Computed values

## Zr2Al [P-62m, no. 189]
r2SCAN+rVV10 results
E_form: -0.27 eV per atom

## ZrWS2Te2 [P3m1, no. 156]
r2SCAN+rVV10 results
E_form: -0.81 eV per atom

## Hf4CuC2S [P-6m2, no. 187]
HSE results
E_form: -0.96 eV per atom

## Mg4RhAu [P4/mmm]
r²SCAN results
E_form: -0.44 eV per atom

## SrPbN2 [I-42d]
DFT-LDA results
E_form: -0.19 eV per atom

## Li2YSbSe4 [P2/m, no. 10]
DFT-LDA results
E_form: -1.20 eV per atom

## Ti4InO2S [P-6m2, no. 187]
RPA@r2SCAN results
E_form: -1.66 eV per atom

## Ag7AuSn2Sb2 [Fmm2]
rMS-RPBEl results
remark: doubtful: it includes the strain energy of another functional's geometry
E_form: -0.02 eV per atom